Computed values

Within transition-state theory on rev-vdW-DF2//r2SCAN+rVV10, the reaction C2H3O2* + N2H4 → AcOH + NHNH2* at a full inhibitor layer of acetic acid (bound by AcOH + OH* → C2H3O2* + H2O; 0.7 per nm²) on methyl-terminated amorphous SiO₂ with residual OH (2.8 Si-CH₃ and 1.4 OH per nm²), a model of SiOCH (supercell area 1.45 nm², p_gas = 10 Pa) (remark: r2SCAN+rVV10 missed its lab check on layers' densities and losses; a higher saddle may lie on the way; one patch of a glass that a learned potential made; the slab may have a lower form) is found to have a kB T² d ln k/dT for the reaction from the adsorbed state at 250 °C of 0.65 eV, a decadic logarithm of the rate coefficient in s⁻¹ for reaction out of the adsorbed state at 250 °C of 6.4, a log10 of the reverse rate constant in s⁻¹ at 250 °C of 10.0 and a log10 of the reactive sticking probability at 250 °C of -6.9.
Within transition-state theory on ωB97M-V//r2SCAN+rVV10, the reaction C6H9* + H2O → BuCCH + OH* at a full inhibitor layer of 1-hexyne (bound by BuCCH + OH* → C6H9* + H2O; 5.0 per nm²) on a-HfO₂ (6.7 OH/nm²) (supercell area 1.19 nm², p_gas = 10 Pa) (remark: r2SCAN+rVV10 missed its lab check on layers' densities and losses; one patch of a glass that a learned potential made; other bonds change too; the reference surface relaxed to a lower form) is found to have a kB T² d ln k/dT for the reaction from the adsorbed state at 250 °C of 0.88 eV, a decadic logarithm of the rate coefficient in s⁻¹ for reaction out of the adsorbed state at 250 °C of 4.7, a log10 of the reverse rate constant in s⁻¹ at 250 °C of 3.2 and a log10 of the reactive sticking probability at 250 °C of -4.1.
The reaction [C4H9S]* + Ru(acac)2(CO)2 → acac* + [C4H9S]Ru(acac)(CO)2 (Ru(acac)2(CO)2 = bis(acetylacetonato)dicarbonylruthenium) at a full inhibitor layer of butanethiol (bound by BuSH → C4H9S* + ½ H2; 6.1 per nm²), less one molecule per cell, on bare Cu(111) slab (supercell area 1.48 nm², p_gas = 10 Pa) was studied in transition-state theory on optB88-vdW//r2SCAN+rVV10 (remark: not checked against measurements; a lower path may exist; a surface atom is drawn up, over an unknown barrier; an inhibitor lifts off the surface, over an unknown barrier; from a constrained structure, not a true saddle; with estimated vibrations), where its kB T² d ln k/dT for the reaction from the adsorbed state at 250 °C equals 4.14 eV, its decadic logarithm of the rate coefficient in s⁻¹ for reaction out of the adsorbed state at 250 °C equals -27.1 and its log10 of the reactive sticking probability at 250 °C equals -35.2.
The reaction Mo(NMe2)4 → C8H23MoN4* + H* (by C-H scission; Mo(NMe2)4 = tetrakis(dimethylamido)molybdenum) at a full inhibitor layer of aniline (bound by aniline → C6H6N* + ½ H2; 2.7 per nm²), less one molecule per cell, on bare W(110) slab (supercell area 1.48 nm², p_gas = 10 Pa) was studied in transition-state theory on optB88-vdW//r2SCAN+rVV10 (remark: not checked against measurements; an unconfirmed saddle; its electronic state is in doubt; with estimated vibrations), where its kB T² d ln k/dT for the reaction from the adsorbed state at 250 °C equals 0.61 eV and its decadic logarithm of the rate coefficient in s⁻¹ for reaction out of the adsorbed state at 250 °C equals 2.7.